At the r2SCAN meta-GGA level, GaAlNP (space group R3m) shows a volume per atom of 15.3 Å³ per atom.
According to DFT (PBEsol), FePdPt2 (space group P4/mmm) (uniaxial strain ε = -0.75% along [110]) has a volume per atom of 14.2 Å³ per atom.
According to DFT (PBEsol), Zr2TiOs3 (space group P-3m1) has a volume per atom of 16.2 Å³ per atom.
At the PET-OMAD-S (machine-learned potential) level, Ta2PdSi2 (space group Immm) shows a volume per atom of 14.9 Å³ per atom.